According to r²SCAN+SOC, WNb₄Ge₃ (#15) (remark: doubtful: the average over energy may be far from the value at the Fermi level itself, and can even change the other way) has a DOS within ~0.4 eV of EF of 0.516 states/eV per atom. At the PBEsol level, CuAgO₂ (#194) shows a DOS within ~0.4 eV of EF of 0.598 states/eV per atom, a DOS spin polarization near EF of 14.04 % and a largest local magnetic moment (spin contribution) of 0.683 Bohr magnetons.